[HSE06 hybrid DFT] K3NaAu2As2 (Pm), at 8 GPa: average volume per atom = 23 Å^3/atom